Computed values

Q: What does PBEsol on HSE06 geometries give for an As-on-O substitution in corundum (aluminum(III) oxide) (charge 0, spin 1/2, about C2 symmetry, nucleus: Al with 5 O at 1.76 to 2.17 Å and 1 As at 2.15 Å, 2.15 Å from the atom with the most spin, mean of 2 alike) (remark: the isotropic part lacks core polarization)?
A: The isotropic component of the aluminum-27 hyperfine interaction is -18.9 MHz and the b(²⁷Al) = (A_∥ − A_iso)/2 is 0.85 MHz.

Task: estimate the DD-PBE0 on HSE06 geometries result for an As-on-N substitution in 2H-aluminium nitride (charge +2, spin 1, about Cs symmetry, nucleus: Al with 3 N at 1.83 to 1.85 Å and 1 As at 2.37 Å, 2.37 Å from the atom with the most spin, mean of 2 alike) (remark: the isotropic part lacks core polarization).
Answer: isotropic component of the aluminum-27 hyperfine interaction -8.78 MHz and b(²⁷Al) = (A_∥ − A_iso)/2 5.20 MHz